[r2SCAN meta-GGA] Ru4CrNb5 (space group P4/mmm, no. 123): reflectance dip wavelength = 500 nm, reflectivity at the dip = 57 %
[r2SCAN meta-GGA] ZnIrSc2 (space group Fm-3m, no. 225): reflectance dip wavelength = 530 nm, reflectivity at the dip = 32 %
[r2SCAN meta-GGA] nickel germanide (space group P6/mmm, no. 191): reflectance dip wavelength = 400 nm, reflectivity at the dip = 33 %
[r2SCAN meta-GGA] PdCoGe4 (space group R-3m, no. 166): reflectance dip wavelength = 520 nm, reflectivity at the dip = 48 %
[r2SCAN meta-GGA] BaAg6Se4 (space group P-6m2): reflectance dip wavelength = 750 nm, reflectivity at the dip = 28 %
[r2SCAN+rVV10] Rh2KSe4 (space group P2/m, no. 10): reflectance dip wavelength = 600 nm, reflectivity at the dip = 35 %
[r2SCAN meta-GGA] Sn4Pd3MgCa2 (space group P-4m2, no. 115): reflectance dip wavelength = 470 nm, reflectivity at the dip = 31 %
[r2SCAN meta-GGA] Ga3Nb2Hf3 (space group P63/mcm, no. 193): reflectance dip wavelength = 740 nm, reflectivity at the dip = 52 %